Computed values

* pair of neutral Ne and Si atoms in vacuum, lowest electronic state found, relative to the separate atoms: scalar-relativistic r2SCAN (remark: not checked against measurements) interatomic potential at 0.8 Å 86.10 eV, interatomic potential at 0.9 Å 50.40 eV, interatomic potential at 1 Å 30.11 eV, interatomic potential at 1.1 Å 18.43 eV, interatomic potential at 1.2 Å 11.58 eV, interatomic potential at 1.3 Å 7.470 eV
* (CH3)3CNH2 adsorbed on N/Ti-terminated TiN(100): rev-vdW-DF2 d(N_ads–Ti_surf), shortest 2.33 Å, longest intra-adsorbate C-C bond length 1.54 Å, C–N bond length in the adsorbate 1.50 Å
* gaseous aniline: ωB97X-D3(BJ) energy of zero-point vibrations 3.220 eV
* non-crystalline InGaZnO4, O atom (bonded to 1 In and 2 Ga; to 1 In and 3 Ga without the defect; 1.86 Å from the defect) at an O vacancy holding one H (charge +1; as H on metal; the missing O was bonded to 2 Ga and 1 Zn; nearest metals Zn at 2.2 Å, Ga at 2.2 Å, Ga at 2.4 Å, Zn at 2.8 Å and Ga at 3.2 Å): r²SCAN (remark: such values missed their lab check; a learned potential made the glass) C_Q(¹⁷O) -4.67 MHz, EFG tensor asymmetry 0.85
* sinoite (disilicon dinitride oxide), nitrogen-site vacancy, charge -2, spin 1/2, about C1 symmetry, nucleus: O with 2 Si at 1.61 to 1.68 Å, 3.44 Å from the atom with the most spin: HSE06 ¹⁷O isotropic hyperfine coupling constant -9.45 MHz, uniaxial hyperfine constant b of the oxygen-17 nucleus (A∥ = a + 2b) -2.77 MHz, CQ(¹⁷O) -4.50 MHz, asymmetry parameter of the electric-field-gradient (EFG) tensor 0.39, atomic spin population (Voronoi partitioning) 0.018 electrons, atomic s spin population ρs (PAW sphere) 0.001 electrons
* clean (111) facet of Cu, full inhibitor layer of trimethoxy(propyl)silane (bound by Si(nPr)(OMe)3 → SiC6H15O3* + ½ H2), 1.48 nm² cell, 2.0 molecules per nm²: r2SCAN+rVV10 (remark: the full layer is bonded otherwise than a lone molecule; the full layer is unfavourable at 200 °C and 100 Pa; this layer may not form) largest opening diameter after removal of the most weakly bound molecule 4.8 Å, van der Waals surface coverage 0.94, largest opening diameter 1.5 Å, average layer height above the surface, taken at the molecules' uppermost atoms 6.2 Å
* polar orthorhombic Hf0.5Zr0.5O2 (space group 29) with cation-site Gd at 6.25% and compensating O vacancies on 1.56% of the O sublattice, (001) film at +3% biaxial strain, one quasi-random Hf15Zr15Gd2O63 cell, single domain, axis 1 the long one and 3 along the polarization as counted from fluorite: LDA (remark: not checked against measurements) elastic constant C11 233 GPa, elastic constant C22 342 GPa, elastic constant C33 320 GPa, elastic constant C23 104 GPa, elastic constant C13 76 GPa, elastic constant C12 64 GPa
* gallium(III) nitride (GaN), substitutional sodium impurity at the gallium site, net spin 1 μB at charge -1 and 0 μB at charge -2: DD-r2SCAN (remark: such values missed their lab check) full width at half maximum of the emission band at 0 K for electron capture at charge -1 0.43 eV, PL FWHM (0 K, hole capture, initial charge -2) 0.36 eV
* amorphous In-Ga oxide (In:Ga = 3:1), O atom (neighbours Ga at 1.84 Å (which has 4 O), In at 2.09 Å (6 O), In at 2.13 Å (5 O); 2.52 Å from the defect) at an O vacancy holding one H (charge +1; as H on metal; the missing O was bonded to 1 In and 2 Ga; nearest metals Ga at 1.7 Å, In at 2.2 Å, Ga at 2.4 Å, Ga at 2.7 Å and Ga at 3.5 Å): HSE06 on r2SCAN geometries (remark: such values missed their lab check; a learned potential made the glass) C_Q(¹⁷O) 5.11 MHz, EFG tensor asymmetry 0.38
* CH2C(C)C(ads) → CH2CC(ads) + C(ads) on Ru(0001): optB88-vdW//rev-vdW-DF2 (remark: not checked against measurements) reaction energy for separately adsorbed reactants and products -0.68 eV
* F2 on amorphous SiO2 with 4.1 OH/nm², coverage 0.69 per nm², reacted: split into F (on Si) and OHF (with OH from the surface, unbound), 1 F-F bond opened: RPBE-D3//r2SCAN+rVV10 (remark: the same calculation in r2SCAN+rVV10 missed its lab check; one small patch, and a learned potential made the glass; the surface is metastable, as it has a lower form; other products may be lower) energy change on reactive adsorption of the gas-phase molecule (negative if exothermic) -1.87 eV
* boron nitride (BN) in F-43m, #216, substitutional hafnium impurity at the boron site, charge +1, no free-carrier scattering, 1e20 defects/cm³: HSE06 (partly with r2SCAN force constants) + T-matrix and Boltzmann transport (remark: the same calculation in r2SCAN missed its lab check on dopants that give free carriers; the defect's scattering is probably a little low; from a small supercell, whose images affect the defect strongly) κL (300 K, defect IFC perturbation only) 330 W/mK
* the aqueous cleavage of the Ti-N bond of Ti(OOH)(OH)2-NHTi(OH)3 (a cluster model of titanium nitride in peroxide) by H3PO4, 3 further explicit waters, etchant at 1 mol/L, a path on which the metal first binds the new group: PBE0-D3(BJ)/SMD//B3LYP-D4 (remark: this method missed its lab check; includes the metal's uptake of water; the metal may hold too few waters; forms with a further bridge, which can be much lower, were left out) free energy of the pre-reaction complex with respect to the isolated reactants at 25 °C -16.5 kJ/mol, G_rel of the 1st TS (forming Ti–O bond, 25 °C, zero at separated reactants) 25.4 kJ/mol, G_rel of the 1st intermediate (intact bond, new metal-bound group other than H2O, T = 25 °C, referenced to separated reactants) 10.4 kJ/mol, Gibbs energy of the 2nd intermediate with respect to the infinitely separated reactants at 25 °C (bond retained, new group other than water coordinated to the metal) -41.6 kJ/mol, Gibbs free energy of TS3 (Ti-N bond cleavage) relative to the separated reactants at 25 °C -9.1 kJ/mol, Gibbs free energy of the product complex relative to the separated reactants at 25 °C -93.2 kJ/mol
* aqueous cleavage of the Si-N bond of Si(NH2)2-NH in the ring Si(NH2)2NH(SiH2NH) (a cluster model of silicon nitride) by water, 3 further explicit waters, in pure water, associative path: DLPNO-CCSD(T)/CBS//B3LYP-D4 plus ωB97M-V/SMD solvation (remark: this method missed its lab check) free energy of the pre-reaction complex with respect to the isolated reactants at 25 °C 19.2 kJ/mol, Gibbs free energy of the first transition state (Si-O bond formation and H transfer) relative to the separated reactants at 25 °C 83.3 kJ/mol, free-energy difference at 25 °C (first intermediate, an adduct, minus separated reactants) -18.9 kJ/mol, Gibbs free energy of the second transition state (H transfer) relative to the separated reactants at 25 °C -2.7 kJ/mol, second-intermediate free energy referenced to the free reactants (adduct, 25 °C) -11.6 kJ/mol, Gibbs free energy of the product complex relative to the separated reactants at 25 °C -99.7 kJ/mol
* non-crystalline Ga2O3, O atom (bonded to 3 Ga at 1.89 to 1.93 Å), defect-free, quenched sample 3: r²SCAN (remark: such values missed their lab check; a learned potential made the glass) C_Q(¹⁷O) 6.10 MHz, EFG tensor asymmetry 0.27
* 4H-carborundum, fluorine–titanium complex (F_C–Ti_Si), 4H polytype, charge +3, C1 symmetry: r²SCAN smallest bond length r(F–Si) at the defect centre 1.908 Å, net spin magnetic moment 0 μB
* hexagonal lanthanum(III) oxide in P-3m1, #164, hydrogen interstitial defect, charge 0, spin 1/2, about D3d symmetry, nucleus: H with 6 O at 2.47 Å and 6 La at 2.74 to 2.75 Å, part of the defect and with the most spin: r2SCAN on HSE06 geometries (remark: this charge is never the stable one) ¹H isotropic hyperfine coupling constant 1136 MHz, ¹H dipolar hyperfine coupling T (A∥ = a_iso + 2T) 2.43 MHz, atomic spin population (Voronoi partitioning) 0.618 electrons
* uncovered (0001) face of cobalt, C atom (in C4H4S; bonded to H and C, and to 3 Co of the surface) of reacted thiophene (rearranged), coverage 1.19 per nm²: r2SCAN ΔSCF on r2SCAN+rVV10 geometries (remark: not checked against measurements; other products may be lower) core-level C 1s binding-energy shift (relative to C bonded to H, C and S in gaseous thiophene, after adding the adsorbate-free surface's work function) -2.12 eV, initial-state part of the C 1s shift (relative to C bonded to H, C and S in gaseous thiophene, after adding the adsorbate-free surface's work function) 1.26 eV, final-state (screening) part of the C 1s shift (relative to C bonded to H, C and S in gaseous thiophene, after adding the adsorbate-free surface's work function) -3.38 eV
* the reaction MoOBr4* → MoOBr3* + Br* on Si-terminated Mo3Si(110): RPBE//rev-vdW-DF2 ETS − EIS, with the adsorbed reactant as initial state 0.06 eV, transition-state energy referenced to the vapor-phase reactant -1.82 eV
* β-trisilicon tetranitride in P6_3/m, #176, carbon–oxygen complex (C_N–O_N), in its lowest form at each charge: HSE06 (remark: the pair may not be bound; the supercell may bias an open shell's anisotropy; not checked against measurements) lowest principal value of the force dipole tensor at defect charge q = +1, Fermi level at the top of the valence band (positive when it dilates the crystal) 2.0 eV, intermediate principal double-force moment of the defect (elastic dipole, positive = expansive), charge +1, Fermi level at the top of the valence band 5.1 eV, largest eigenvalue of the defect force-dipole tensor at charge +1, with the Fermi level at the valence band edge (positive when the defect expands the lattice) 5.7 eV
* zinc-blende Ge0.5Si0.5 in F-43m, #216, substitutional zinc impurity at the silicon site: r2SCAN with HSE06 band edges (remark: may be too deep; only probably shallow) (0/−1) defect level above the top of the valence band 0.23 eV, (0/−1) defect level below the bottom of the conduction band 0.86 eV
* Si2H6 on amorphous HfO2 with 6.7 OH/nm², coverage 0.84 per nm², intact: r2SCAN+rVV10 (remark: one small patch, and a learned potential made the glass) vacuum level shift ΔE_vac due to adsorption -0.07 eV
* asymmetric Σ51 (1 -4 0)/(-10 -2 7) grain boundary (48.9°) in bcc Mo with an interstitial C atom, site ranked 64 of 123 from the most stable by a learned potential, 0.81 solute atoms per nm²: GGA-PBEsol (remark: not checked against measurements) E_seg relative to the most stable site in bulk Mo (negative if bound) -0.91 eV
* an isolated pair of neutral Pd and Te atoms, lowest electronic state found, head-on collision, by centre-of-mass energy: scalar-relativistic MP2 (remark: not checked against measurements) distance of closest approach at 1 eV 1.890 Å, distance of closest approach at 3 eV 1.819 Å, distance of closest approach at 10 eV 1.668 Å, distance of closest approach at 30 eV 1.472 Å, distance of closest approach at 100 eV 1.221 Å
* Ag_6 on Si(111):CH3, one CH3 per outermost Si atom, lowest form found, unreacted with the surface: r2SCAN+rVV10 (remark: this method missed its lab check) cluster binding energy per atom vs. separated adatoms on the surface (positive = bound) 1.48 eV, per-atom energy with the bulk metal as zero 1.44 eV, Eb = (E_slab + n E_atom − E_cluster/slab)/n 1.73 eV, fragmentation energy into adsorbed clusters of 4 and 2 atoms 2.33 eV, fragmentation energy into adsorbed clusters of 3 and 3 atoms 3.31 eV
* gas-phase reaction SeMe(iPr) → SeMe + iPr: a collision-limit estimate on ωB97M-V//PBE0-D3(BJ) (remark: not checked against measurements) upper-limit estimate of log10(k∞ / s⁻¹) at T = 200 °C -8.0, upper-limit estimate of log10(k∞ / s⁻¹) at T = 300 °C -3.3, upper-limit estimate of log10(k∞ / s⁻¹) at T = 400 °C 0.0
* an interstitial N2 molecule in amorphous In-Ga oxide (In:Ga = 2:1), at a site beside a void where it rests at charge 0 as an N2 molecule, with N bonded to Ga at 2.32 Å, and N bonded to In at 2.41 Å, Fermi level at the conduction band minimum, against N2 gas: HSE06 (remark: a learned potential made the glass; not checked against measurements; without dispersion; one site in one model) energy required to form the defect in charge state 0 2.40 eV
* pseudomorphic Nb on bare WC(0001), ending in W: rev-vdW-DF2 (remark: the same calculation in r2SCAN+rVV10 missed its lab check on wetting; the program warned about an electronic state) per-atom atomization energy of the first adsorbed monolayer, to free atoms and the bare substrate 7.41 eV
* hydrogenated amorphous silicon, with 10% H (modelled as H12Si108), reaction Si-H + HF → Si-F + H2 of one molecule with one Si-H bond, at one 1.5 Å bond picked as typical, with the attacked Si bonded to H at 1.50, Si at 2.35, Si at 2.36 and Si at 2.36 Å, and the leaving H to 1 Si, at the transition state: r2SCAN+rVV10 (remark: a learned potential made the glass) partial charge of the attacked silicon from Bader analysis 0.45 e, Bader charge on the leaving H atom -0.44 e, Bader effective charge of the F atom originating from the molecule -0.79 e, Bader effective charge of the H atom that undergoes transfer 0.36 e
* transition state of the gas-phase silylation Ti(N(CH3)2)3Cp + SiH4 → Ti(N(CH3)2)2(SiH3)Cp + HN(CH3)2, singlet path: ωB97X-D3(BJ) H-N distance (forming bond) 1.20 Å, MBO of the forming H–N bond 0.47
* a Ga dangling bond (backed by three N) near the interface of SiO2 on the polar faces of Al0.25Ga0.75N, 0.6 Å into the Al0.25Ga0.75N from interface 1, the metal face, (0001), of Al0.25Ga0.75N against SiO2, total charge 0, reaction: Ga• + H2O → Ga-OH + H: HSE06 (remark: one path at one site in one model; the released atom ends up bonded, not free; an end point may not be fully relaxed; may include a change elsewhere in the stack; more than one step, with one saddle converged; not checked against measurements) ΔETS vs. DB⁰ + H2O(g) 0.51 eV
* the reaction Mo(N(CH3)2)* + H* → Mo* + HN(CH3)2* on Mo/N-terminated β-Mo2N(001): harmonic transition-state theory on RPBE//rev-vdW-DF2 (remark: the saddle is only one stage's, and another may be higher; DFT didn't follow the whole path) lg(kf/s⁻¹) at 200 °C, site-normalised, unit coverages 0.9, lg(kf/s⁻¹) at 300 °C, site-normalised, unit coverages 3.2, lg(kf/s⁻¹) at 400 °C, site-normalised, unit coverages 4.8, lg(k_rev/s⁻¹) at 300 °C, site-normalised, unit coverages 8.4